First-principles data

RPBE on rescaled r²SCAN geometries predicts that B trapped at a vacancy of Si in TiSi (Pnma) (remark: not checked against measurements) has a log10 of the vacancy concentration per host atom required to trap 50% of the B at 100 °C of -46.1, a log10 of the vacancy concentration per host atom required to trap 50% of the B at 400 °C of -25.9 and a log10 of the vacancy concentration per host atom required to trap 50% of the B at 800 °C of -16.5.
r²SCAN with HSE06 band edges gives W_In in ordered In0.125Al0.875N (Cm, No. 8) (an ordered alloy, with chemical potentials relative to the elements of -1.09 eV for W and 0 eV for In) (remark: an unsure finite-size correction; not checked against measurements) a defect formation energy at the valence band maximum (q = +3) of -4.21 eV.
HSE06 on r²SCAN geometries gives an H atom (of a hydroxyl; nearest O at 1.024 and 1.54 Å; its O has Zn at 1.97 Å (which has 3 O), In at 2.15 Å (6 O), In at 2.35 Å (5 O)) at an O vacancy holding two H (charge +2; as one H on metal and a hydroxyl; the missing O was bonded to 1 In, 1 Ga and 2 Zn; nearest metals Zn at 1.7 Å, Ga at 2.0 Å, Zn at 2.1 Å, In at 3.0 Å and Ga at 3.4 Å) in amorphous In-Ga-Zn oxide (In:Ga:Zn = 3:1:2) (remark: such values missed their lab check, which had only other elements; a learned potential made the glass; includes a lasting rearrangement of the glass) a nuclear quadrupole coupling constant C_Q of ²H of 0.140 MHz and an asymmetry parameter η of the electric field gradient tensor of 0.07.
scalar-relativistic MP2 gives the isolated neutral Si–Nb diatomic system (lowest electronic state found, relative to the separate atoms) (remark: not checked against measurements) an interaction potential at an internuclear distance of 0.25 Å of 6475.9 eV, an interaction potential at an internuclear distance of 0.3 Å of 4223.1 eV, an interaction potential at an internuclear distance of 0.35 Å of 2913.9 eV, an interaction potential at an internuclear distance of 0.4 Å of 2100.8 eV, an interaction potential at an internuclear distance of 0.45 Å of 1534.7 eV and an interaction potential at an internuclear distance of 0.5 Å of 1118.2 eV.